Calculated properties

| compound | symmetry | case | functional | remark | result | measured |
|---|---|---|---|---|---|---|
| CdSnS2 | #123 | - | PBEsol | - | volume 21.5 Å³ per atom | - |
| ZrIrCoAl | #216 | under biaxial strain of +2.4% in the (001) plane | WC | - | net moment 0.24 μB per atom | - |
| MgHgI2 | #194 | - | PBEsol | - | volume 40.8 Å³ per atom | - |
| Cd4SSe2Te | #25 | - | TASK | - | mean electron mass 0.15 electron masses | - |
| Hf2As3S | #99 | - | LDA | - | volume 17.6 Å³ per atom | - |
| CaTlO6Cl | #149 | - | PBEsol+D3(BJ) | - | mean electron mass 0.43 electron masses | - |
| Mg2YCo2 | I4/mmm | - | PET-OMat-S (machine-learned potential) | - | shear modulus (Hill average) 27.69 GPa; Young's modulus (Hill average) 73.64 GPa; elastic constant C11 98.13 GPa; elastic constant C12 68.00 GPa; elastic constant C13 50.38 GPa; elastic constant C33 114.4 GPa | - |
| Zn4SSeTe2 | #8 | +3% strain along the [010] axis, no transverse cell relaxation | r2SCAN | without LO-TO splitting | top optical phonon 288 cm⁻¹ | - |
| Mg2Mn3O8 | #186 | - | HSE06 | - | computed band gap 3.25 eV | - |
| Ca2CdIBr5 | Cm | +2.4% uniaxial strain along [010] | rVV10 | - | energy relative to the unstrained cell 1.943 meV/atom; uniaxial stress, positive in tension 0.788 GPa | - |
| La3Te2S | #164 | P = 4 GPa | r2SCAN | - | lattice constant a 4.320 Å; lattice constant c 10.95 Å; density 6.608 g/cm³; mean distance to the nearest neighbour 3.046 Å; shortest distance from Te to its first shell of neighbours 3.172 Å; longest distance from Te to its first shell of neighbours 3.193 Å | - |
| potassium hexafluorobismuthate (KBiF6) | #149 | - | HISS | - | computed smallest direct gap 7.152 eV | - |
| MgPt5As | #123 | - | vdW-DF-C09 | - | volume 15.9 Å³ per atom | - |
| zinc orthostannate (Zn2SnO4) | #121 | - | HSE06 | - | computed band gap 2.76 eV | - |
| YAgSe2 | #12 | - | HSE06 | - | highest zone-centre vibration of the computed cell 203.4 cm⁻¹ | - |
| yttrium orthovanadate (YVO4) | #13 | - | HSE06 | - | density 4.845 g/cm³; mean distance to the nearest neighbour 1.828 Å; lattice constant a 4.718 Å; lattice constant b 5.443 Å; lattice constant c 5.441 Å; β of the conventional cell 90.00 ° | YVO4 (I41/amd): density = 4.22 g/cm³ (298 K) |
| Ti2IClBr4 | #6 | at the lattice parameters of Zr2IClBr4 | HSE06+D3(BJ) | - | computed band gap 1.73 eV | - |
| Rb2LiTlI4 | P2/m | - | PBEsol | - | mean electron mass 0.50 electron masses | - |
| WRu2Pt | P4/mmm | - | MS2 | - | density of states within about 0.2 eV of the Fermi level 0.428 states/eV per atom; mean Fermi velocity 5.642 10⁵ m/s | - |
| Al4PAs2Sb | #160 | - | HSE06 | - | computed smallest direct gap 1.418 eV | - |
| Al4AsBi3 | #25 | - | HISS | - | computed smallest direct gap 0.805 eV | - |
| ZrTiTa2Ge2 | #107 | - | PBEsol | - | volume 17.5 Å³ per atom | - |
| Al4NSb3 | #121 | +3% axial strain in the [110] direction | PBEsol | - | density of states within about 0.2 eV of the Fermi level 0.086 states/eV per atom; energy relative to the unstrained cell 5.477 meV/atom; uniaxial stress, positive in tension 2.494 GPa | - |
| HfRuTi2N2 | #6 | - | r2SCAN | - | mean distance from the Ru site to its 3 nearest neighbours 2.177 Å | - |